First-principles data

crystal & symmetry & theory & result \\
\hline
TiNi3Te4 & P-43m & DFT-r2SCAN & N(E_F) 0.79 per eV per atom \\
VNpSr2O6 & P21/c & r2SCAN shifted to the HSE06 gap & static refractive index n(0) 2.50; clamped-ion dielectric permittivity ε(∞) 6.27; index of refraction n for 589 nm light 3.54; Δn(λ → ∞) 0.067; birefringence at a wavelength of 589 nm 0.311; photon energy at which the direct absorption coefficient reaches 1 μm⁻¹ 2.00 eV \\